Crystal & Symmetry & System & Theory & Remark & Result \\
\hline
tetragonal AgZn₂MnS₄ & I4̄2m, tetragonal & Al-for-Zn substitution, substitution level 1/8 & HSE12 & - & DOS within ~0.4 eV of E_F 0.184 states/eV per atom; spin polarization ratio near the Fermi energy 95.20 %; net spin magnetization integrated over the cell 17 Bohr magnetons; maximum local spin moment 4.379 Bohr magnetons \\
monoclinic Ta₄W₃Mo₄ & C2/m, monoclinic & neutral W vacancy (next to 3 Mo, 3 Ta and 2 W), calculated in a cell of 44 atoms & r2SCAN & - & avg. 1NN radial relaxation around the defect (+ outward, − inward) -0.042 Å; maximum host-atom displacement 0.139 Å \\
monoclinic InSbS & C2/m, monoclinic & two-dimensional crystal, 2 ML & optB86b-vdW & - & electron affinity (EA) 4.0 eV \\
Zr5Si3 & P-31m & - & r2SCAN+SOC & - & DOS within ~0.4 eV of E_F 0.478 states/eV per atom \\
VMo2 & Cmcm & neutral V vacancy, 36-atom cell, Mo-rich & r2SCAN & - & defect formation energy 3.6 eV \\
tetragonal rubidium uranate (Rb₂UO₄) & I4/mmm, tetragonal & (100) facet, film 4.3 angstroms in thickness & PBEsol & - & electron affinity (EA) 1.9 eV \\
YSc2N3 & Pmmn & (100) surface, 9.7 Å film & r2SCAN & - & calculated band-gap energy 0.8 eV \\
rhombohedral cadmium cyanamide (CdCN₂) & R3̄m, rhombohedral & (112̄0) facet, film 5.3 angstroms in thickness & HSE06 & - & calculated band-gap energy 3.3 eV \\
monoclinic ordered In₀.₂₅Al₀.₇₅As₀.₁₂₅P₀.₁₂₅Sb₀.₇₅ & Cm, monoclinic & - & LDA & doubtful: it includes the strain energy of another functional's geometry & heat of formation -0.2 eV per atom \\
hexagonal HoCr₆Ge₆ & P6/mmm, hexagonal & Si-for-Ge substitution (site 2 of 3), with 5.56% silicon & PBEsol & - & spin polarization ratio near the Fermi energy -25.10 %; net spin magnetization integrated over the cell 11.56 Bohr magnetons; maximum local spin moment 3.677 Bohr magnetons \\
Cs2VF4 & I4/mmm & (001) surface, 21.9 Å film & vdW-DF2 & not the ground state; doubtful: the k-mesh, or the interpolation on it, may be too coarse & maximum local spin moment 2.644 Bohr magnetons \\
monoclinic Sc₂Ni₂Si(010) slab & C2/c, monoclinic & film 5.0 angstroms in thickness & HSE06 & doubtful: it includes the strain energy of another functional's geometry & surface energy σ 1.8 J/m^2 \\